compound; space group; functional; remark; result
Nb15Fe16Sb16; I-43m; PBEsol; the magnetic order is undecided; "largest atomic moment 0.46 μB; magnetisation 0.00 T; size of the spin polarisation at Fermi level 0.00 %; lead of parallel spins over the best other order -1 meV per magnetic atom"
Sr3NiO4; I-43m; r2SCAN+U; the magnetic order is undecided; "largest atomic moment 1.69 μB; magnetisation 0.19 T; lead of parallel spins over the best other order 0.0 meV per magnetic atom"
ZrGe7; Pmma; r2SCAN; the magnetic order is undecided; "largest atomic moment 0.20 μB; magnetisation 0.00 T; size of the spin polarisation at Fermi level 0.00 %; lead of parallel spins over the best other order 0.0 meV per magnetic atom"
NbWCo; Imma; r2SCAN; -; "largest atomic moment 1.46 μB; magnetisation 0.00 T; size of the spin polarisation at Fermi level 0.00 %; lead of parallel spins over the best other order -28 meV per magnetic atom"
Ni4Pd4Cu; I4mm; r2SCAN; the magnetic order is undecided; "largest atomic moment 1.03 μB; magnetisation 0.43 T; size of the spin polarisation at Fermi level 63 %; lead of parallel spins over the best other order 2 meV per magnetic atom"
CrIr2Ag; P4/mmm; r2SCAN; -; "largest atomic moment 2.65 μB; magnetisation 0.12 T; size of the spin polarisation at Fermi level 13 %; lead of parallel spins over the best other order -146 meV per magnetic atom"
CoInIrS4; P2_1/m; r2SCAN+rVV10; -; "largest atomic moment 2.18 μB; magnetisation 0.00 T; lead of parallel spins over the best other order -109 meV per magnetic atom"
TiIrF5; P4/nmm; r2SCAN+U; the magnetic order is undecided; "largest atomic moment 0.47 μB; magnetisation 0.08 T; size of the spin polarisation at Fermi level 61 %; lead of parallel spins over the best other order 0.0 meV per magnetic atom"